Calculated properties

When Ag2FTe2Y in Cmmm is calculated with PBEsol, the DOS near EF (about ±0.2 eV) is 0.222 states/eV per atom.
We ran PBEsol on HfNb2CN2 in Immm and found that its DOS near EF (about ±0.4 eV) is 0.393 states/eV per atom.
When GeN8Si3Sn2 in C2 is calculated with PBEsol+D3 (remark: doubtful), the orientationally averaged effective hole mass (harmonic average) is 1.463 m₀.
When HfPt3Si4 in Pm is calculated with PET-OMAD-S (machine-learned potential), the volume per atom is 15.7 Å³/atom.
We ran LDA on AlCoCu in I4mm and found that its ⟨vF⟩ is 3.961 10⁵ m/s.
When As3Ga4P in Pm (under an applied pressure of 0.5 GPa) is calculated with PBEsol+D3, the volume per atom is 21.9 Å³/atom.
We ran GW (G0W0 from PBE) on SnO2 in P63mc (+1.5% biaxial strain in the (0001) plane) and found that its computed smallest direct gap is 2.328 eV. Experiment gives unstrained SnO2 (rutile, P42/mnm) a band gap of 3.5 eV.
We ran PBE+U on CaPb2V2O7 in Cmc21 and found that its heat of formation is -2.33 eV atom⁻¹.